DFT results

Within HSE06+D3(BJ), C$_{10}$H$_{10}$Br$_{2}$CdN$_{6}$O$_{2}$ (space group P$\bar{1}$, #2) is found to have a computed smallest direct gap of 3.336 eV.
Within PBEsol, B$_{4}$BiAsSb$_{2}$ (space group Amm2, #38) (biaxially strained by +0.8% in the (001) plane) is found to have a median energy of the optical transitions of 4.456 eV, an energy relative to the unstrained cell of 1.322 meV/atom and a mean in-plane stress, positive in tension of 1.677 GPa.
Within PET-MAD-S 1.6 (machine-learned potential), cadmium tin arsenide (space group Ama2, #40) (biaxially strained by +0.75% in the (001) plane) is found to have an energy relative to the unstrained cell of 0.580 meV/atom and a mean in-plane stress, positive in tension of 0.434 GPa.
Sr$_{2}$SO (space group Pmma, #51) was studied in PBEsol, where its energy of formation equals -2.29 eV/atom.
Within r2SCAN, Ti$_{4}$BC (space group Imma, #74) (pressure: 4 GPa) is found to have a longest distance from Ti to its first shell of neighbours of 2.159 Å and a change in volume of -2.907 %.
Y$_{2}$Cu$_{2}$O$_{5}$ (space group P4$_{2}$/m, #84) was studied in PBEsol+DMFT, where its largest lasting moment of a d shell in the paramagnet equals 0.776 μB and its largest instantaneous moment of a d shell equals 0.918 μB.
Within r²SCAN+rVV10, CoNiFe$_{6}$ (space group Cmmm, #65) is found to have a net moment of 2.34 μB/atom.
ordered Hg$_{0.25}$Cd$_{0.75}$S (space group R3m, #160) was studied in HSE06, where its volume equals 25.7 Å³/atom.
Within PBEsol, Hf$_{2}$MnRh (space group P4/mmm, #123) is found to have a volume of 15.8 Å³/atom.
Within SevenNet-0+D3(BJ) (machine-learned potential), ScInGaAlSe$_{6}$ (space group R3, #146) is found to have an elastic constant C44 of 7.92 GPa, a Poisson's ratio (Hill average) of 0.390, a longitudinal speed of sound in a polycrystal of 3.151 km/s, a transverse speed of sound in a polycrystal of 1.339 km/s and an elastic Debye temperature of 158.6 K.
Within PBEsol, CdBe$_{3}$S$_{3}$Te (space group R3m, #160) is found to have a shear modulus (Hill average) of 36.22 GPa, a Young's modulus (Hill average) of 93.20 GPa, an elastic constant C11 of 135.0 GPa, an elastic constant C12 of 57.23 GPa and an elastic constant C13 of 38.56 GPa.
Within r²SCAN+rVV10, alpha-oxygen is found to have a largest spin moment on one atom of 0.830 μB.